Computed values

PdNiBa2O6 in P-3m1 by r2SCAN+rVV10 (remark: doubtful) -> hole mass (harmonic mean over directions) 2.162 m_e
Pb2AlTaO6 in Fm-3m by GGA-PBEsol -> hole mass (harmonic mean over directions) 0.429 m_e, shear modulus (Hill average) 97.32 GPa, Young's modulus (Hill average) 248.9 GPa, elastic constant C11 295.0 GPa, elastic constant C12 133.8 GPa